* GaAlAs2 (P-4m2) with Si on 6.25% of the As sites (1.4×10²¹ cm⁻³), ordered alloy, periodic array of neutral dopants, at the undoped r2SCAN lattice, no spin-orbit coupling: TASK on r²SCAN geometries (remark: the same calculation in HSE06 missed its lab check) calculated Eg(charged) − Eg(neutral) for the undoped host with as many holes in jellium 0.029 eV, hole optical effective mass (undoped host, same hole concentration, jellium background) 0.507 mₑ, unscreened plasma energy of the undoped host at the same hole concentration with a jellium background 1.93 eV
* hexagonal La2O3 (P-3m1), F on O's site next to Zr on La's site, in its lowest form at each charge: HSE (remark: the supercell may bias an open shell's anisotropy; not checked against measurements) thermodynamic transition level ε(+2/+1) relative to the valence band maximum at a hydrostatic volumetric strain of -1.5% 4.650 eV, thermodynamic transition level ε(+2/+1) relative to the valence band maximum at a hydrostatic volumetric strain of +1.5% 4.638 eV, (+2/+1) charge transition level above the VBM at -2% biaxial strain in the (001) plane 4.690 eV, thermodynamic transition level (+2/+1) relative to the valence band maximum, uniaxial stress along [100] giving -1% strain, energetically preferred orientation 4.610 eV, thermodynamic transition level (+2/+1) relative to the valence band maximum, uniaxial stress along [100] giving +1% strain, energetically preferred orientation 4.615 eV